Calculations on the ruthenium impurity at the asymmetric Σ9 CSL boundary on (111)/(-1-15), tilted about [1-10], in fcc Cu (on the Cu site under the strongest compression, 1 solute/1.00 nm²) with r²SCAN (remark: this method missed its lab check) yield a segregation energy from a substitutional site in bulk Cu (negative if bound) of 0.28 eV.